Computed values

- rutile TiO<sub>2</sub>, Fe at the Ti position, charge +2, spin 2, about Cs symmetry, nucleus: O with 1 Fe at 1.90 Å and 2 Ti at 2.21 to 2.23 Å, 1.9 Å from the atom with the most spin: HSE06 p-projected spin magnetization within the atom's PAW sphere 0.663 electrons
- adsorbed CH<sub>2</sub>F<sub>2</sub> on amorphous HfO<sub>2</sub> at an OH coverage of 6.7 groups per nm², intact molecule, surface coverage 0.84 nm^-2: r²SCAN+rVV10 (remark: one small patch, and a learned potential made the glass) net charge of the adsorbed species by Bader partitioning -0.03 e, adsorbate-induced shift of the vacuum level -0.21 eV
- alpha-Al2O3 (space group R-3c), N on O's site next to N on O's site, charge -1, spin 1/2, about C1 symmetry, nucleus: O with 4 Al at 1.86 to 1.99 Å, 2.74 Å from the atom with the most spin: r²SCAN on HSE06 geometries (remark: in a test radical the isotropic part was over 25% off the all-electron value) isotropic hyperfine parameter a for ¹⁷O -11.6 MHz, ¹⁷O dipolar hyperfine coupling T (A∥ = a<sub>iso</sub> + 2T) -4.32 MHz
- amorphous InGaZnO<sub>4</sub> with a low mass density of 5.24 g cm⁻³, O atom (bonded to 2 In, 1 Ga and 1 Zn; 2.60 Å from the defect) at an O vacancy holding two H (charge 0; as two H on metals; the missing O was bonded to 2 In and 2 Zn; nearest metals Zn at 2.1 Å, In at 2.2 Å, Zn at 2.6 Å, In at 3.2 Å and Ga at 3.4 Å): r2SCAN (remark: such values missed their lab check; a learned potential made the glass; includes a lasting rearrangement of the glass) ¹⁷O quadrupolar coupling constant C_Q -1.30 MHz, quadrupole asymmetry parameter η 0.48
- Si-O hydrolysis aided by H<sub>2</sub>PO<sub>4</sub>⁻ (aqueous, SiO<sub>2</sub> modeled as the cluster Si(OH)<sub>2</sub>F-OSi(OH)<sub>3</sub>), 1 M etchant, 3 more waters treated explicitly, associative channel: LC-ωPBE-D3(BJ)/SMD//B3LYP-D4 (remark: this method missed its lab check; in ωB97M-V/SMD it lies below a neighboring minimum, so is no barrier from that side) relative Gibbs energy of TS2 (2 H transfers, 25 °C, separated reactants = 0) 16.3 kJ/mol, fourth transition-state free energy with respect to infinitely separated reactants (silicon–oxygen bond cleavage, 25 °C) 37.7 kJ/mol
- gas-phase dissociative ionization e⁻ + Hhfac → hfac⁺ (rearranged) + H + 2 e⁻, parent molecule: hexafluoroacetylacetone (enol), hfac: the neutral radical of the hexafluoroacetylacetonato ligand: B2GP-PLYP-D3(BJ)//ωB97X-D3(BJ) (remark: this method's mean absolute error is over its lab check's limit) thermochemical threshold at 0 K 14.22 eV
- BN (space group F-43m), O at the N position, q = +1, defect density 1×10²⁰ cm⁻³, without phonon-carrier scattering: PBEsol (partly with r²SCAN force constants) + T-matrix and Boltzmann transport (remark: the same calculation in r2SCAN missed its lab check on dopants that give free carriers) lattice thermal conductivity at room temperature with defect scattering from the mass difference only 860 W/(m K)
- reaction Ti(N(CH3)2)2Cl2(g) + Al(CH3)3(g) + 3/2 H2(g) → TiAl(s) + 2 CH3NCH2(g) + 3 CH4(g) + 2 HCl(g): optB88-vdW//rev-vdW-DF2 (remark: this method missed its lab check, putting depositions too far uphill) electronic energy of reaction 3.70 eV, reaction Gibbs energy at 200 °C with all gaseous species at partial pressures of 1 bar 1.63 eV, reaction Gibbs energy at 300 °C with all gaseous species at partial pressures of 1 bar 1.22 eV, reaction Gibbs energy at 400 °C with all gaseous species at partial pressures of 1 bar 0.82 eV
- amorphous indium zinc oxide with an atomic In:Zn ratio of 1:3, O atom (bonded to 1 In and 3 Zn; 3.15 Å from the defect) at interstitial H (charge -1; as H on metal; nearest metals Zn at 1.7 Å, Zn at 1.7 Å, In at 2.6 Å, Zn at 2.8 Å and Zn at 3.0 Å): r2SCAN (remark: such values missed their lab check; a learned potential made the glass; usually not the lowest form at this charge; includes a lasting rearrangement of the glass) ¹⁷O quadrupolar coupling constant C_Q -1.95 MHz, quadrupole asymmetry parameter η 0.64
- Be-doped, O-deficient tetragonal Hf<sub>0.5</sub>Zr<sub>0.5</sub>O<sub>2</sub> (P42/nmc) with Be on 3.12% of cation sites and compensating vacancies on 1.56% of O sites, in-plane lattice fixed to the polar phase's (111) plane at +2% biaxial strain, most stable orientation of this phase, one Zr<sub>16</sub>Hf<sub>15</sub>BeO<sub>63</sub> special quasirandom structure: r2SCAN (remark: not checked against measurements; the tetragonal cell is distorted, and is tetragonal only on average) shortest edge length of the pseudo-cubic unit cell 5.088 angstrom, intermediate edge length of the pseudocubic cell 5.141 angstrom, longest edge of the pseudocubic cell 5.213 angstrom
- aqueous Si–N bond cleavage in Si(NH<sub>2</sub>)<sub>3</sub>-NHSi(NH<sub>2</sub>)<sub>3</sub> (Si3N4 cluster model) by H2O with the assistance of H<sub>3</sub>PO<sub>4</sub>, 1 M etchant, 3 more waters treated explicitly, associative channel: r²SCAN-D4/SMD//B3LYP-D4 (remark: this method missed its lab check; in ωB97M-V/SMD it lies below a neighboring minimum, so is no barrier from that side) TS2 free energy referenced to the free reactants (H-transfer step, T = 25 °C) -45.5 kJ/mol
- alpha-quartz SiO<sub>2</sub>, C at the Si position neighboring an interstitial Li atom, charge -1, atom: O with 1 C at 1.36 Å and 1 Si at 1.64 Å, 1.4 Å from the defect: PBEsol ΔSCF on r²SCAN geometries (remark: such values missed their lab check) O 1s BE shift vs. pristine crystal -0.67 eV
- the gas-phase oxidative addition Co(CH2CHCH2)(CO)2 + H2O → CoH(CH2CHCH2)(OH)(CO)2: CCSD(T)//ωB97X-D3(BJ) (remark: the same calculation in ωB97M-V missed its lab check on transition metals' reaction enthalpies; a large T1 diagnostic; a species has a lower, rearranged form) ΔH<sub>r</sub>(T = 298 K) 84.1 kJ/mol
- Ta(NMe2)5 adsorbed on Si(100)-(2×1), with one OH and one H on each dimer, and every OH on the same side of the row, intact molecule, surface coverage 0.85 nm^-2: ωB97M-V//r²SCAN+rVV10 (remark: not checked against measurements) electronic adsorption energy ΔE<sub>ads</sub>, exothermic negative -1.08 eV
- the aqueous reaction CH3COOH + Ta(O)(OH)2(OTa(O)(OH)2) → Ta(O)(OH)2(OC(O)(CH3)) + Ta(O)(OH)3, undissociated molecules at 1 mol/L in pure water, no explicit solvent: ωB97M-V/SMD//B3LYP-D4 (remark: checked against only a few measurements) Δ<sub>r</sub>G(25 °C) 27.1 kJ/mol, electronic reaction energy 34.3 kJ/mol
- pair of neutral Ti and I atoms in vacuum, lowest state found, E(AB) − E(A) − E(B): scalar-relativistic MP2 (remark: not checked against measurements) interatomic potential energy U(r) at r = 0.9 Å 267.3 eV, interatomic potential energy U(r) at r = 1 Å 180.3 eV, interatomic potential energy U(r) at r = 1.1 Å 120.7 eV, interatomic potential energy U(r) at r = 1.2 Å 80.32 eV, interatomic potential energy U(r) at r = 1.3 Å 54.49 eV, interatomic potential energy U(r) at r = 1.4 Å 36.63 eV
- the gas-phase reaction SrCl2 → SrCl + Cl: a collision-limit estimate on PBE0-D3(BJ) (remark: not checked against measurements) maximum possible log10 k∞ at 200 °C, k∞ in s⁻¹ -35.7, maximum possible log10 k∞ at 300 °C, k∞ in s⁻¹ -26.7, maximum possible log10 k∞ at 400 °C, k∞ in s⁻¹ -20.4
- single Pb adatom on a defect-free, free-standing h-BN monolayer: rev-vdW-DF2 on r²SCAN+rVV10 geometries (remark: the same calculation in r2SCAN+rVV10 missed its lab check) E<sub>ads</sub> at the most favorable site, referenced to the isolated atom, positive for binding 0.49 eV, E<sub>TS</sub> − E<sub>free</sub> atom for penetration through the sheet 9.59 eV
- Cr on Mo's site beside a vacancy of Se in free-standing monolayer 2H-MoSe2: dielectric-dependent range-separated hybrid r²SCAN (remark: such values missed their lab check) trap level E<sub>t</sub> − E<sub>v</sub> (0/+) 0.32 eV, trap depth E<sub>c</sub> − E<sub>t</sub> (0/+) 2.11 eV, position of the +1/0 defect transition level relative to E<sub>vac</sub> -5.66 eV, trap level E<sub>t</sub> − E<sub>v</sub> (−/0) 1.30 eV, trap depth E<sub>c</sub> − E<sub>t</sub> (−/0) 1.14 eV, position of the 0/-1 defect transition level relative to E<sub>vac</sub> -4.69 eV
- a regular Si-O bond near the interface of SiO2 on the polar faces of 4H-SiC, 0.1 Å into the amorphous SiO2 from interface 1, the Si face, (0001), of 4H-SiC against SiO2, total charge 0, reaction: Si-O + H2O → Si-OH + H-O: HSE06 + transition-state theory with a kT/h prefactor (remark: one path at one site in one model; the bonds that change differ from those named; not checked against measurements) log10 of the ZPE-corrected forward rate constant in s⁻¹ at 125 °C -52.6, log10 of the ZPE-corrected forward rate constant in s⁻¹ at 400 °C -25.6, log10(k<sub>rev</sub>/s⁻¹) with zero-point energy correction at 125 °C 10.5, log10(k<sub>rev</sub>/s⁻¹) with zero-point energy correction at 400 °C 11.7
- beta-Si<sub>3</sub>N<sub>4</sub> (space group P6<sub>3</sub>/m), Al at the Si position neighboring an interstitial H atom, charge 0, atom: N with 2 Si at 1.69 Å and 1 Al at 1.80 Å, 1.8 Å from the defect: HSE06 ΔSCF on r²SCAN geometries (remark: such values missed their lab check) N 1s XPS chemical shift vs. the equivalent site in the defect-free crystal -0.82 eV, N 1s core-level shift with respect to the site-averaged pristine bulk value -0.72 eV
- gaseous CuO2, name: copper dioxide: B2GP-PLYP-D3(BJ)//ωB97X-D3(BJ) (remark: not checked against measurements; the double hybrid and the other functionals disagree; a ground state's spin is unsure) ionization energy without geometry relaxation 9.88 eV, electron affinity at the fixed neutral geometry 4.11 eV, adiabatic electron affinity (EA_a) 4.10 eV
- gaseous Si2Cl6, name: hexachlorodisilane (HCDS): ωB97M-V//ωB97X-D3(BJ) Si 3p weight in the excess-electron MO of the relaxed anion 31 %, Si 3s weight in the excess-electron MO of the relaxed anion 30 %, Cl 3p weight in the excess-electron MO of the relaxed anion 28 %, contribution from outside the free atoms' occupied shells to the extra electron's orbital in the optimised anion 8 %, r<sub>rms</sub> (added-electron orbital, anion at its optimized geometry) 2.3 angstrom
- the gas-phase dissociation MoMeF5⁻ → MoF5 + CH3⁻: ωB97M-V//ωB97X-D3(BJ) (remark: not checked against measurements) energy change on dissociation at 0 K 4.61 eV